First-principles data

NbO$_{12}$Ti$_{5}$ in No. 12 / r2SCAN / elongation of the Wulff shape 1.77 / Wulff shape flatness 1.142 / surface area fraction of the dominant form on the equilibrium crystal shape 42 % / weighted surface energy of the Wulff shape 0.80 J/m^2 / E$_{f}$ of a 5 nm nanoparticle -3.150 eV/atom / sphericity of the equilibrium crystal shape 0.81
KC4O3N2H4Br in P21/c / r2SCAN / elongation of the Wulff shape 1.261 / Wulff shape flatness 1.67 / surface area fraction of the dominant form on the equilibrium crystal shape 26 % / weighted surface energy of the Wulff shape 0.14 J/m^2 / E$_{f}$ of a 5 nm nanoparticle -0.749 eV/atom / sphericity of the equilibrium crystal shape 0.85
Cu$_{3}$Ir in No. 62 / r2SCAN / elongation of the Wulff shape 1.05 / Wulff shape flatness 1.03 / surface area fraction of the dominant form on the equilibrium crystal shape 22 % / weighted surface energy of the Wulff shape 1.999 J/m^2 / E$_{f}$ of a 5 nm nanoparticle 0.227 eV/atom / sphericity of the equilibrium crystal shape 0.95
L10 FeNi in P4/mmm / r2SCAN / elongation of the Wulff shape 1.03 / Wulff shape flatness 1 / surface area fraction of the dominant form on the equilibrium crystal shape 40 % / weighted surface energy of the Wulff shape 2.494 J/m^2 / E$_{f}$ of a 5 nm nanoparticle 0.112 eV/atom / sphericity of the equilibrium crystal shape 0.96
LiGaGe in P63mc / r²SCAN+rVV10 / elongation of the Wulff shape 1.05 / Wulff shape flatness 1 / surface area fraction of the dominant form on the equilibrium crystal shape 24 % / weighted surface energy of the Wulff shape 0.96 J/m^2 / E$_{f}$ of a 5 nm nanoparticle -0.192 eV/atom / sphericity of the equilibrium crystal shape 0.95
CaNiO$_{6}$Si$_{2}$ in No. 15 / r²SCAN+U / elongation of the Wulff shape 1.099 / Wulff shape flatness 1.21 / surface area fraction of the dominant form on the equilibrium crystal shape 37 % / weighted surface energy of the Wulff shape 1.14 J/m^2 / E$_{f}$ of a 5 nm nanoparticle -2.780 eV/atom / sphericity of the equilibrium crystal shape 0.91
AlB2-type magnesium diboride / r2SCAN / elongation of the Wulff shape 1 / Wulff shape flatness 1.15 / surface area fraction of the dominant form on the equilibrium crystal shape 46 % / weighted surface energy of the Wulff shape 1.97 J/m^2 / E$_{f}$ of a 5 nm nanoparticle -0.035 eV/atom / sphericity of the equilibrium crystal shape 0.96
GdIrAl2 in Cmcm / r2SCAN / elongation of the Wulff shape 1.01 / Wulff shape flatness 1.19 / surface area fraction of the dominant form on the equilibrium crystal shape 26 % / weighted surface energy of the Wulff shape 1.49 J/m^2 / E$_{f}$ of a 5 nm nanoparticle -0.664 eV/atom / sphericity of the equilibrium crystal shape 0.95